Calculated properties

Ti2Ru3RhAl2 (P4/mmm, #123) / PET-OMAD-S (machine-learned potential) / bulk modulus 201 GPa
SrNbO2Se (P4/mmm, #123) / DFT (LDA) / bulk modulus 135 GPa
Sr3PBi (P-6m2, #187) / PET-OMat-S (machine-learned potential) / bulk modulus 25 GPa
Ba2BiVO6 (P4/mmm, #123) / PET-OMat-S (machine-learned potential) / bulk modulus 113 GPa
AlInO3 (R-3c) / SevenNet-l3i5 (machine-learned potential) / bulk modulus 171 GPa
YHF2 (P4/mmm) / SevenNet-0 (machine-learned potential) / bulk modulus 76 GPa
ZrSiC2 (P63mc, #186) / PET-OMat-S (machine-learned potential) / bulk modulus 153 GPa
Zn7HgSe6Te2 (Amm2, #38) / Stillinger-Weber (force field) / bulk modulus 69 GPa
B2 TiCu (Pm-3m) / PET-OMat-S (machine-learned potential) / bulk modulus 123 GPa
YScSi2O7 (C2, #5) / DFT (PBEsol) / bulk modulus 150 GPa
ZrWS4 (P-6m2, #187) / GFN1-xTB (tight binding) (remark: doubtful: it relaxed to a cell whose proportions differ from the given one's by over 8%) / bulk modulus 58 GPa
cubic Ba2BiSbO6 / DFT (PBE) / bulk modulus 119 GPa
Mg8SnSiGe2 (I4/mmm, #139) / PET-OMat-S (machine-learned potential) / bulk modulus 45 GPa
3C-silver / GFN1-xTB (tight binding) / bulk modulus 112 GPa [measured: bulk modulus 100 GPa (fcc, commercial purity)]
Al2NP (R3m, #160) / DFT (LDA) / bulk modulus 117 GPa
TaC (F-43m) / DFT (r2SCAN) / bulk modulus 237 GPa [measured: TaC (Fm-3m): bulk modulus 330 GPa (298 K, isothermal)]
GaAlNP (P3m1, #156) / DFT (PBEsol) / bulk modulus 110 GPa
ZrSe2 (zirconium diselenide) (P-3m1, #164) / rev-vdW-DF2 / bulk modulus 34 GPa
AlGaS3 (R32, #155) / DFT (PBEsol) / bulk modulus 99 GPa
Zn5HgS6 (P3m1, #156) / Stillinger-Weber (force field) / bulk modulus 78 GPa
Ga5P3As2 (R3m) / GFN1-xTB (tight binding) / bulk modulus 64 GPa
BaMoS3 (P63/mmc, #194) / PET-OMat-S (machine-learned potential) / bulk modulus 49 GPa
Li4GeO4 (lithium orthogermanate) (P-1, #2) / rigid-ion Morse (force field) / bulk modulus 69 GPa
Hf4SiC (Imma) / PET-OMAD-S (machine-learned potential) / bulk modulus 99 GPa
CdZnTe2 (P-4m2, #115), with the lattice vectors of HgZnTe2 / PET-OMat-S (machine-learned potential) / bulk modulus 37 GPa
MgS (F-43m) / PET-OMat-S (machine-learned potential) / bulk modulus 55 GPa [measured: MgS (Fm-3m): bulk modulus 78.9 GPa]
MoAg (R-3m) / EAM (force field) / bulk modulus 130 GPa
ZnHgSeTe (Pmm2, #25) / Stillinger-Weber (force field) / bulk modulus 56 GPa
Te (tellurium) (P4/mmm, #123) / DFT (PBEsol) / bulk modulus 59 GPa [measured: Te (P3121): bulk modulus 23 GPa (298 K)]
SrCdSn2O6 (R3, #146) / MACE-MPA-0 (machine-learned potential) / bulk modulus 115 GPa
Sc4AlN5 (I4/mmm, #139) / PET-MAD-S 1.6+D3(BJ) (machine-learned potential) / bulk modulus 210 GPa
InAlB2P4 (R3m, #160) / PET-MAD-S 1.6 (machine-learned potential) / bulk modulus 98 GPa